Calculated properties

Crystal	Symmetry	Method	Crystallographic density D_x [g/cm³]	E_hull (compound itself excluded from the hull) [meV/atom]	Cohesion energy [eV per atom]
Ba4PbO6	R-3c, #167	r2SCAN meta-GGA	6.89	1	4.96
Cr5N6	P63/mcm, #193	r2SCAN meta-GGA	5.96	211	4.77
LiCaCd(BF4)F4	I-4m2	r2SCAN meta-GGA	3.42	70	4.67
Bi2ZnTiMoO9	Cm, #8	r²SCAN+rVV10	7.40	131	5.09